DFT results

With r²SCAN+rVV10, we obtain for a free-standing (010) film of 2 cation layers cut from non-polar orthorhombic (Pbcn) ZrO2 (indexed on a 5.0 × 5.6 × 5.2 Å cell, bare) (remark: not checked against measurements; the Pbcn crystal isn't quite a minimum; the film left that phase as it relaxed, and what it became depends on the search; the k-mesh can miss a band edge) an IP (average of both sides) of 7.58 eV, a χ (mean of both faces) of 3.32 eV and a calculated bandgap energy (counting any surface states) of 4.25 eV.
With optB88-vdW//r²SCAN+rVV10, we obtain for the reaction O-[C6H15Si]* + HfCp(NMe2)3 → O-Hf(C5H5)(NMe2)2* + [C6H15Si]NMe2 (HfCp(NMe2)3 = (cyclopentadienyl)tris(dimethylamido)hafnium) at a full inhibitor layer of butyl(dimethylamino)dimethylsilane (bound by SiMe2(nBu)(NMe2) + H* → SiC6H15* + C2H7N; 2.5 per nm²), less one molecule per cell, on amorphous HfO2 surface bearing 6.7 OH groups per nm² (cell footprint 1.19 nm²) (remark: not checked against measurements; from a constrained structure, not a true saddle; one patch of a glass that a learned potential made) a ΔE_TS (vs. separated reactants) of 2.62 eV and a transition-state energy relative to the adsorbed state of 3.85 eV.
With PBE0-D3(BJ)//ωB97X-D3(BJ), we obtain for the gas-phase dissociative electron attachment e⁻ + TaCl2Br3 → TaClBr3⁻ + Cl (remark: not checked against measurements) a thermodynamic threshold (T = 0 K) of 1.57 eV.
With r2SCAN meta-GGA, we obtain for scandium cobalt boride (ScCoB4) in Pbam (r2SCAN-optimized geometry with lattice parameters c < a < b) a ρ₀λ product along a (constant mean free path approximation) of 18.4 ×10⁻¹⁶ Ω m², a resistivity–mean free path product for transport along b, constant-λ approximation of 18.4 ×10⁻¹⁶ Ω m², a ρλ along the c axis at constant λ of 21.3 ×10⁻¹⁶ Ω m² and a ρ×λ figure of merit (constant mean free path, from the isotropic average of the conductivity tensor) of 19.3 ×10⁻¹⁶ Ω m².
With rev-vdW-DF2, we obtain for the band of the Si-Cl stretch of Cl bonded to Si (one mode per cell) at the reacting site before the step SiCl2(g) + Cl* → SiCl3* (at a surface Si atom) on chlorine-terminated Si(110) surface (cell covering 1.3 square nanometres) a mean internuclear distance r of the bonds taking part in the stretch of 2.062 Å.
With transition-state theory on optB88-vdW//r²SCAN+rVV10, we obtain for the reaction RuO3(OH)* + H2 → (RuO3(OH)·H2)* (with its H-H bond parted) on Cu2O(100) with 5.6 bridging OH per nm² (a model of copper's native oxide), carrying the product of O-H* + RuO4 → O-RuO3(OH)* (surface cell area 1.43 nm², p = 10 Pa) (remark: not checked against measurements; the precursor's own reaction is doubtful) a log10 of the site-normalized net reaction rate in s⁻¹ at 150 °C, with competing channels neglected of -2.1, a log10 of the site-normalized net reaction rate in s⁻¹ at 250 °C, with competing channels neglected of -1.2, a log10 of the site-normalized net reaction rate in s⁻¹ at 350 °C, with competing channels neglected of -0.5 and a log10 of the site-normalized net reaction rate in s⁻¹ at 450 °C, with competing channels neglected of -0.1.
With r²SCAN + spin-orbit coupling + Boltzmann transport with a constant relaxation time, we obtain for the Lu-Au-Al compound LuAu3Al7 in R-3c (structure optimized with r2SCAN) (remark: the same calculation in r2SCAN missed its lab check on Hall coefficients for a constant mean free path; so anisotropic that a polycrystal's value can lie far from the mean) an ordinary low-field Hall coefficient R_H for B ∥ a at 295 K (negative for electrons) of 6.71 ×10⁻¹⁰ m³/C, a low-field ordinary Hall coeff. (295 K, B ∥ c, n-type negative) of 0.617 ×10⁻¹⁰ m³/C and a low-field ordinary Hall constant at 295 K, averaged over field directions (positive if hole-like) of 4.68 ×10⁻¹⁰ m³/C.
Calculations on a near-interface O vacancy in HfO2/SiO2/strained Si0.75Ge0.25(001) (in-plane lattice constant of Si) (2.6 Å into the amorphous SiO2 from interface 1, the upper (001) face of Si0.75Ge0.25 against SiO2, total charge 0, reaction: among the atoms of Si-Si + H2, a step that breaks H-H and forms Hf-O, Si-H and Si-H) with r²SCAN+rVV10 (remark: one path at one site in one model; a more direct path may be much lower; the reactants have a lower arrangement; not checked against measurements) yield a forward activation energy of 1.49 eV.
Calculations on a neutral Al atom interacting with a neutral Ag atom in vacuum (lowest-lying state found, unrestricted orbitals) with scalar-relativistic MP2 (remark: unlike r2SCAN's) yield a net unpaired electron count at an internuclear distance of 1.3 Å of 0.00 and a net unpaired electron count at an internuclear distance of 1.4 Å of 0.00.
Calculations on the initial uptake of bis(ethylbenzene)molybdenum after the inhibitor trimethoxy(propyl)silane (100 Pa; a layer with a one-molecule gap in each cell wherever it stays) on bare TiN(100) vs. a-SiO2, σ(OH) = 4.1 nm⁻² (gas-phase precursor at a pressure of 10 Pa) with transition-state theory on r²SCAN+rVV10 (no better than guessing on published processes) (remark: this method missed its lab check on sticking probabilities; first steps on ideal surfaces, not a film's selectivity; one patch of a glass that a learned potential made; the limits are for a further step that takes 1 s or no time; the slab has a lower form; this approach missed its lab check on selectivity; uptake on SiO2 is rough; uptake on TiN(100) may be too high) yield a lower limit of log10(uptake rate on TiN(100) / uptake rate on SiO2) at 150 °C of -1.8, a lower limit of log10(uptake rate on TiN(100) / uptake rate on SiO2) at 250 °C of 1.5, a lower limit of log10(uptake rate on TiN(100) / uptake rate on SiO2) at 350 °C of 1.3, an upper limit of log10 of the uptake rate on TiN(100) over that on SiO2 at 150 °C of -0.4, an upper limit of log10 of the uptake rate on TiN(100) over that on SiO2 at 250 °C of 5.4 and an upper limit of log10 of the uptake rate on TiN(100) over that on SiO2 at 350 °C of 6.7.
Calculations on interstitial oxygen in amorphous InGaZnO4 (at a site where it rests at charge 0 as a peroxide ion, with O bonded to Ga at 1.94 Å, Ga at 2.32 Å, and O bonded to Ga at 1.89 Å, Zn at 2.27 Å, Zn at 2.36 Å, Fermi level at the conduction band minimum, against ½O2) with HISS (remark: a learned potential made the glass; not checked against measurements, and a related check on crystals missed; a single hole may be bound too weakly; one site in one model) yield a defect formation energy, q = -1 of 0.23 eV.
Calculations on the reaction Si-H + HF → Si-F + H2 of one molecule with one Si-H bond in Si-rich hydrogenated amorphous silicon nitride (a-SiN:H, 13 at.% H, Si52N56H16 supercell) (for one typical Si–H bond of length 1.48 Å, with Si bound to 1 H and 3 N and the departing H bound to 1 Si) with PBE0-D3(BJ) on r²SCAN+rVV10 geometries (remark: barely checked against measurements; the glass is a bond-switching model; probably about 0.2 eV too low, to judge by coupled cluster on molecules) yield a transition-state energy relative to the gas-phase molecule and pristine glass of 1.37 eV and a reaction barrier measured from the molecule's most stable state beside the bond of 1.77 eV.
Calculations on trimethylindium (TMIn) adsorbed on a bare Cu(100) slab (coverage 0.99 per nm², reacted: split into InCH3 (on Cu) and 2 × CH3 (on Cu), 2 In-C bonds opened) with r²SCAN+rVV10 yield a d_min(In_ads-Cu_surf) of 2.52 Å and a d_min(C_ads-Cu_surf) of 2.09 Å.
With r2SCAN meta-GGA, we obtain for an In atom (neighbours O at 2.10, 2.15, 2.16, 2.16 and 2.19 Å; nearest metal In at 2.93 Å; 2.15 Å from the defect) at an O vacancy (charge +1; the missing O was bonded to 4 In; nearest metals In at 1.9 Å, In at 2.1 Å, In at 2.4 Å, In at 2.9 Å and In at 3.7 Å) in a-InZnO (In:Zn = 5:1) (remark: not checked against measurements; a learned potential made the glass; it may ionize in a larger cell; this method's Ga and In couplings were 30 to 70% too small in two measured radicals; the isotropic part lacks core polarization; this form is never the stable one in HSE06) an isotropic part of the ¹¹⁵In hyperfine tensor of 477 MHz, a principal hyperfine parameter A_ii of ¹¹⁵In (smallest in magnitude) of 451 MHz, a middle eigenvalue of the In-115 hyperfine matrix (ordered by magnitude) of 455 MHz and a ¹¹⁵In HFCC (largest-magnitude principal component) of 525 MHz.
With r²SCAN-D4//ωB97X-D3(BJ), we obtain for the gas-phase ion-pair formation e⁻ + CH2=CF → CF⁺ + CH2⁻ + e⁻ (parent molecule: 1-fluorovinyl radical) (remark: not checked against measurements) a thermodynamic threshold (T = 0 K) of 14.27 eV.
Calculations on the reaction TiF4(gas) + 4 SiH3N(CH3)2(gas) ⟶ TiSi2(solid) + 4 CH3NCH2(gas) + 2 SiF2(gas) + 8 H2(gas) with ωB97M-V with measured sublimation enthalpies and rev-vdW-DF2's formation energy of the solid (remark: this method missed its lab check) yield a change in enthalpy on reaction, ΔH, at 298 K of 6.18 eV.
With optB88-vdW//rev-vdW-DF2, we obtain for the reaction Al(dmap)Cl2* → AlCl2* + dmap* on Al/Ni-terminated NiAl(110) (dmap: 1-dimethylamino-2-propoxide) (remark: the same calculation in rev-vdW-DF2 missed its lab check; DFT didn't follow the whole path) a transition-state level on the energy profile, with the gas-phase reactant as zero of -0.59 eV.
Calculations on As_i diffusion in theta-aluminum(III) oxide (path: the lowest for long-range travel along one line, charge -1) with r2SCAN meta-GGA (remark: a rival form or path lies close; not checked against measurements) yield a migration energy E_m at ΔV/V_0 = -1.5% (hydrostatic) of 0.170 eV, a migration energy E_m at ΔV/V_0 = +1.5% (hydrostatic) of 0.339 eV, a diffusion barrier at +2% equibiaxial strain in the (001) plane of 0.625 eV, a diffusion barrier under uniaxial [100] loading, strain -1% of 0.207 eV and a diffusion barrier under uniaxial [100] loading, strain +1% of 0.297 eV.
With HSE06 hybrid DFT, we obtain for Sb on N's site in β-Si3N4 in P63/m (charge +1, spin 1/2, on the N site with 3 Si at a mean 1.74 Å, about Cs symmetry, nucleus: Si with 4 N at 1.72 to 1.74 Å, 4.17 Å from the atom with the most spin, mean of 2 alike) (remark: this charge is never the stable one; the isotropic part lacks core polarization) a Fermi-contact hyperfine coupling a for silicon-29 of -9.48 MHz and an axial spin-dipolar term b of the ²⁹Si A-tensor (A∥ = a_iso + 2b) of -0.99 MHz.
With PBEsol on r²SCAN+rVV10 geometries, we obtain for a shorted capacitor of polar (Pca21) Hf0.5Zr0.5O2 (001) between RuAl(110) electrodes (8 cation planes thick, ordered alloy, CsCl-type RuAl strained to fit the film, abrupt single-domain model, polarization counted from cubic fluorite, polarized from bottom to top, with one O vacancy in the outermost layer at the top interface, one per 79 Å², neutral cell) (remark: not checked against measurements) an uncorrected E_vac relative to O2 at 0 K of 3.63 eV.
With DFT (PBEsol), we obtain for O on N's site next to a vacancy of N in wurtzite GaN in P63mc (in the lowest form on its migration path) (remark: the pair may not be bound; a rival form or path lies close; not checked against measurements) a min eig(P_ij), elastic dipole tensor, q = +2, E_F − E_VBM = 0 (positive for expansion) of -3.6 eV, a second-largest principal value of the elastic dipole tensor P_ij at q = +2 with the Fermi level at the valence band edge (positive sign for expansion) of 1.9 eV and a most positive principal value of the elastic dipole tensor for charge state +2, Fermi level pinned at the VBM (positive for an expansive defect) of 2.7 eV.
Calculations on the F_Si defect in vanadium disilicide in P6222 with r2SCAN meta-GGA (remark: another form has nearly the same energy) yield a relaxation volume V_rel calculated with a supercell of 243 lattice sites of 2.4 Å3, a shortest defect–V distance of 2.08 Å, an off-centre displacement of the F defect atom from its site of 0.55 Å and a net atomic charge of the F defect atom from Bader analysis of -0.79 e.
With transition-state theory on ωB97M-V//r²SCAN+rVV10, we obtain for the reaction O-H* + HfCp(NMe2)3 → O-Hf(C5H5)(NMe2)2* + HNMe2 (HfCp(NMe2)3 = (cyclopentadienyl)tris(dimethylamido)hafnium) at a full inhibitor layer of bis(dimethylamino)dimethylsilane (bound by SiMe2(NMe2)2 + H* → SiC4H12N* + C2H7N; 2.1 per nm²), less one molecule per cell, on amorphous SiO2 with 4.1 OH per nm² (1.45 nm² cell, gas at 10 Pa) (remark: not checked against measurements; one patch of a glass that a learned potential made; the reference layer relaxed to a lower form; the slab has a lower form; with estimated vibrations) an Arrhenius activation energy of the surface reaction starting from the adsorbed state at 250 °C of 0.11 eV, a log10(k/s⁻¹) from the adsorbed state at 250 °C of 11.2, a base-10 logarithm of the reverse rate coefficient in s⁻¹ at 250 °C of 3.0 and a log10 of the reactive sticking coefficient at 250 °C of -0.1.
With r2SCAN meta-GGA, we obtain for As_i diffusion in 4H-carborundum in P63mc (path: the lowest for long-range travel within one plane, charge +1) (remark: a change of spin could lower the barrier; a rival form or path lies close; the supercell may bias an open shell's anisotropy; not checked against measurements) a strain derivative of the migration barrier for biaxial strain in the (001) plane (tensile positive) of 35 meV/%, a min. dE_m/dε over orientations (uniaxial stress ∥ [100], tensile ε > 0) of 10 meV/% and an upper limit over orientations of the slope of hopping barrier versus tensile strain, uniaxial loading along [100] of 23 meV/%.
Calculations on the reaction RuCp2* → Ru(Cp)* + (Cp)* on Ru(0001) precovered with 1.3 (Cp) per nm² (1.59 nm² cell) with RPBE//rev-vdW-DF2 (remark: DFT didn't follow the whole path; it binds differently on the clean surface; the clean surface's value is doubtful) yield a ΔE_a,app (covered − clean), with gas-phase reference states of 0.71 eV.
Calculations on electron-impact dissociative attachment of SiHCl2Br gas forming SiHClBr and Cl⁻ with PBE0-D3(BJ)//ωB97X-D3(BJ) (remark: not checked against measurements) yield a thermodynamic threshold (T = 0 K) of 1.04 eV.
Calculations on tetragonal tungsten silicide in I4/mmm (J ∥ [1-10] on (111), single crystal, Fuchs-Sondheimer-type diffuse surfaces with p = 0) with r²SCAN + a Boltzmann size-effect model (remark: not checked against measurements; its bulk resistivity comes from a calculation that missed its lab check) yield a ρ_film (5 nm, 295 K) of 51.0 uOhm cm, a ρ_film (10 nm, 295 K) of 33.8 uOhm cm and a ρ_film (20 nm, 295 K) of 23.8 uOhm cm.
Calculations on O migration by the interstitial mechanism in Au in Fm-3m (path: the lowest for long-range travel) with DFT (PBEsol) (remark: this method missed its lab check) yield a lowest eigenvalue of the saddle-point elastic dipole tensor relative to the orientation-averaged ground state (positive for lattice expansion) of -1.6 eV, a ΔP_2 (ΔP_1 ≤ ΔP_2 ≤ ΔP_3), principal values of the saddle-point elastic dipole minus the orientation-averaged ground-state dipole, positive = expansive of 0.8 eV and a ΔP_max, largest principal elastic dipole of the transition state after subtracting the orientation-averaged ground-state dipole (positive for dilatation of the crystal) of 0.8 eV.
Calculations on a Ga atom (bonded to 4 O at 1.80 to 1.87 Å) (the 4th highest in coupling of 4 such) in amorphous In-Ga-Zn oxide (In:Ga:Zn = 1:3:6) (defect-free, quenched sample 3) with HSE06 on r²SCAN geometries (remark: such values missed their lab check; a learned potential made the glass) yield a ⁷¹Ga quadrupolar coupling constant C_Q of 12.1 MHz.
With B2GP-PLYP-D3(BJ)//ωB97X-D3(BJ), we obtain for electron-impact dissociative attachment of C3F6 gas forming CF3CFCF and F⁻ (parent molecule: hexafluoropropene) (remark: not checked against measurements) a thermodynamic threshold (T = 0 K) of 2.00 eV.
Calculations on the removal of one surface atom as PF3(g) on InP (110) surface, bare before adsorption, with 16.3 × 10¹⁴ F atoms/cm² adsorbed (simulation cell with a 1.47 nm² cross-section parallel to the surface) with r²SCAN+rVV10 (remark: not checked against measurements; a rebuilt layer, which a real surface needn't reach; an upper bound) yield a removal energy at the easiest site found, with any ligands taken from the surface of 0.56 eV.
With r²SCAN on HSE06 geometries, we obtain for the Cr_Ga defect in β-gallium sesquioxide (charge +1, spin 1, on the Ga site with 6 O at a mean 2.00 Å, about Cs symmetry, nucleus: Ga with 6 O at 1.93 to 2.12 Å, 3.14 Å from the atom with the most spin, mean of 2 alike) a ⁶⁹Ga nuclear quadrupole coupling eQV_zz/h of 9.93 MHz and a N↑ − N↓ in the atom's Voronoi cell of 0.003 electrons.